Simulation summary

| Compound | Space group | Theory | abs. cross section per particle volume (small sphere in water, 400–700 nm) [μm²/μm³] | abs. cross section per particle volume (small sphere in water, 700–1350 nm) [μm²/μm³] |
|---|---|---|---|---|
| AgAu10Ga2 | Fmmm, No. 69 | r²SCAN | 24 | 3.2 |
| Ag5F | Cmmm | r²SCAN | 43 | 5.3 |
| AuCu2Pd | I4/mmm, No. 139 | r²SCAN | 21 | 4.8 |
| AlIr2SrTa | I-4m2, No. 119 | r²SCAN | 14 | 7.2 |
| Ga3Mg | Pm-3m, No. 221 | r²SCAN | 4.1 | 0.79 |
| GeSb2Ti6 | P-62m, No. 189 | r²SCAN | 17 | 4.0 |
| CaGe2Ir2 | P4/nmm, No. 129 | r²SCAN | 21 | 5.5 |
| Se3Y4 | R-3m, No. 166 | r2SCAN+rVV10 | 43 | 5.5 |
| BaMn3Ge2 | P63/mmc | r²SCAN | 16 | 7.1 |
| ScY3 | P-6m2, No. 187 | r²SCAN | 19 | 5.8 |
| CuPt6Zn5 | Immm, No. 71 | r²SCAN | 19 | 5.7 |
| AuTiZn4 | P6/mmm, No. 191 | r²SCAN | 14 | 5.6 |